- orthorhombic Rh$_8$FeCo in Cmmm: MACE-MPA-0 (machine-learned potential) compression modulus 247 GPa
- VRh2Pt in Ama2, (100) surface, 8.6 Å film: r²SCAN+SOC vacuum work function 5.2 eV
- monoclinic MgZn$_2$S$_2$Se in Cm, neutral sulfur-on-selenium antisite defect, 36-atom cell, chemical potentials of the pure elements: r²SCAN energy of formation -0.3 eV
- hexagonal Ta$_2$MoN$_3$ in P$\bar{6}$m2, neutral molybdenum-on-tantalum antisite defect, simulation box of 24 atoms: BEEF-vdW D(E) averaged from about 0.4 eV below to about 0.4 eV above E$_F$ 0.392 states/eV per atom
- TaNb$_2$Co$_9$, slab model of the (0001) surface, approximately 12 Å thick, indexed in the unit cell of the ordered structure: GGA-PBEsol D(E) averaged from about 0.2 eV below to about 0.2 eV above E$_F$ 0.975 states/eV per atom, DOS spin polarization near E$_F$ -29.98 %, maximum local spin moment 1.067 μB
- MgLa2Rh3Ge4 in P-4m2: optB88-vdW D(E) averaged from about 0.4 eV below to about 0.4 eV above E$_F$ 0.611 states/eV per atom
- monoclinic Ge$_5$Si in C2/m: LDA calculated min. direct gap 0.159 eV
- orthorhombic LaCeInGe$_2$ in Cmmm: LDA (remark: doubtful: it includes the strain energy of another functional's geometry) formation energy -0.7 eV/atom
- orthorhombic Mg$_2$ZrIr$_3$ in Cmmm: GGA-PBEsol (remark: without LO-TO splitting) maximum zone-center phonon frequency (no LO-TO splitting) 359 cm⁻¹
- trigonal Au$_3$Ag$_9$Sn$_4$ in P3m1: BLYP (remark: doubtful: it includes the strain energy of another functional's geometry) formation energy 0.2 eV/atom
- CaMgCu2P2 in P-3m1: r²SCAN a 3.963 Å, unit-cell edge length c 7.362 Å, mass density 4.204 g/cm3, average nearest-neighbor distance 2.492 Å, minimum nearest-neighbour distance 2.294 Å
- alpha-MgCl$_2$, two-dimensional structure, layer count 1: evGW0@PBEsol (remark: doubtful) calculated min. direct gap 9.802 eV [observed: bulk MgCl2 (R-3m): band gap 9.2 eV]